At the EAM (force field) level, ZrTaCo3Ni (R3m, no. 160) shows a polycrystalline shear wave velocity of 2.523 km/s and a Θ_D (elastic) of 354.9 K.
At the GGA-PBEsol level, a (100) film of TiNi2Al5 (about 8 Å thick (on the ordered crystal's own axes)) shows a cell length a of 3.910 angstrom, a unit-cell parameter b of 14.25 angstrom, an average nearest-neighbor distance of 2.463 angstrom and a z_max − z_min of the atomic positions of 6.063 angstrom.
At the HSE level, a (110)-oriented film of MnRhTe (about 11 Å thick (on the ordered crystal's own axes)) shows a density of states within about 0.2 eV of the Fermi energy of 0.357 states/eV per atom, a spin polarisation of the electronic states near the Fermi level of 56.97 % and a maximum site-projected spin moment of 4.365 μB.
According to GGA-PBEsol, a neutral Au vacancy (next to 6 Au, 3 In and 5 Sc) in Sc2Au3In (P-3m1) (36-atom cell) has a density of states within about 0.4 eV of the Fermi energy of 0.534 states/eV per atom.
According to GGA-PBEsol, RbC (Pnma, no. 62) has a volume per atom of 26.2 Å³/atom.
At the HSE level, CaMgAl4 (F-43m) shows a formation energy per atom of -0.15 eV per atom.
According to r²SCAN+D3(BJ)-ATM, the (010) facet of GaAl2As2Sb (Imm2, no. 44) (12.4 Å film) has an electron affinity χ of 4.00 eV.
According to SevenNet-l3i5 (machine-learned potential), Cr8BC3 (P422, no. 89) has a formation energy per atom of -0.20 eV per atom.
At the GGA-PBEsol level, the (001) facet of Ba2PN3 (P-1, no. 2) (18.8 Å film) shows an ionization energy of 3.39 eV.
According to r²SCAN, Al incorporated on the Mg sublattice (Al(Mg)) (next to 2 Ag, 1 Au, 5 La and 4 Mg) in Mg4La2AuAg (Amm2, no. 38) (1 in 16) has a substitutional energy of -0.16 eV.
According to LDA, Ta3NbC5 (Cm, no. 8) (remark: doubtful: it includes the strain energy of another functional's geometry) has a formation energy per atom of -0.14 eV per atom.
According to GGA-PBEsol, Ti2TaGe (P4/mmm) has a volume per atom of 15.9 Å³/atom.
At the r²SCAN level, a neutral Ni-on-Ru antisite defect (Ni(Ru)) in RuNiCuAl3 (P3m1, no. 156) (36-atom cell, from the pure elements) shows an energy of formation of -0.09 eV.
At the r²SCAN+rVV10 level, the (11-20) facet of RbPdF6 (R-3m, no. 166) (3.9 Å film) shows a density of states within about 0.2 eV of the Fermi energy of 1.678 states/eV per atom.
According to HSE12, a (101)-oriented film of PtIn2 (about 11 Å thick, with Ga for the outermost In) has a computed electronic band gap of 0.00 eV.
At the LAK level, Na3Cu3P2Se4S4 (P1) (remark: doubtful: it includes the strain energy of another functional's geometry) shows a formation energy per atom of -0.65 eV per atom.
At the r²SCAN+D3(BJ) level, the (100) surface of Cu2Ge3O8 (C2/m) (9.6 Å film) (remark: not the ground state) shows an ionization energy of 6.18 eV.
At the HSE level, Cl incorporated on the O sublattice (Cl(O)) (next to 2 Al and 1 As) in aluminum orthoarsenate (AlAsO4) (Cmmm, no. 65) (1 in 32) (remark: doubtful: it includes the strain energy of another functional's geometry) shows a substitutional energy of 6.52 eV.
At the HSE12 level, a (110)-oriented film of Sc2PdCu2 (about 12 Å thick (on the ordered crystal's own axes)) shows a density of states within about 0.2 eV of the Fermi energy of 0.422 states/eV per atom.
At the HSE level, Zn3Mo2O9 (P21/m, no. 11) (remark: doubtful: it includes the strain energy of another functional's geometry) shows a formation energy per atom of -1.79 eV per atom.
According to r²SCAN+D3(BJ)-ATM, Sc incorporated on the Zr sublattice (Sc(Zr)) in Hf2ZrRhAu2Al3 (Amm2, no. 38) (1 in 4) has a density of states within about 0.4 eV of the Fermi energy of 0.495 states/eV per atom.
At the HSE12s level, the (10-10) facet of Y6RuSb2 (P-62m, no. 189) (14.1 Å film) shows a computed electronic band gap of 0.00 eV.
At the HSE level, the (100) surface of Ba3Pd4Zn4 (I-43m) (7.9 Å film) shows a computed electronic band gap of 0.00 eV.
At the r²SCAN level, the (110) surface of SrMg4 (I4/m) (10.2 Å film) shows a density of states within about 0.2 eV of the Fermi energy of 0.725 states/eV per atom.